DFT results

formula & system & method & remark & log10 of the reverse-reaction rate per second with zero-point vibrational energy correction, 125 °C & log10 of the reverse-reaction rate per second with zero-point vibrational energy correction, 400 °C \\
\hline
germanium dangling bond with two Ge neighbors and one O neighbor, near the interface between Ge(001) and GeO$_{2}$ & 0.9 Å into the Ge from interface 1, total charge 0, reaction: Ge-H + NH3 → Ge-NH2 + H2 & HISS + transition-state theory with a kT/h prefactor & one path at one site in one model; the bonds that change differ from those named; an end point may not be fully relaxed; may include a change elsewhere in the stack; more than one step, with one saddle converged; not checked against measurements & -13.5 & -2.5 \\
V_O near the SiO$_{2}$/Si$_{0.5}$Ge$_{0.5}$(001) interface, Si$_{0.5}$Ge$_{0.5}$ strained to Si & 0.9 Å into the Si0.5Ge0.5 from interface 1, total charge 0, reaction: Si-Si + H2O → Si-OH + H-Si & HISS + transition-state theory with a kT/h prefactor & one path at one site in one model; the bonds that change differ from those named; not checked against measurements & -8.5 & 0.5 \\
O-vacancy center near the interface of a nitrided SiO$_{2}$ gate dielectric on polar-oriented 4H-SiC & 0.4 Å into the amorphous SiO2 from interface 1, the Si face, (0001), of 4H-SiC against nitrided SiO2, total charge 0, reaction: Si-Si + NH3 → Si-NH2 + H-Si & r²SCAN+rVV10 + transition-state theory with a kT/h prefactor & one path at one site in one model; an end point may not be fully relaxed; may include a change elsewhere in the stack; not checked against measurements & -4.2 & 3.0 \\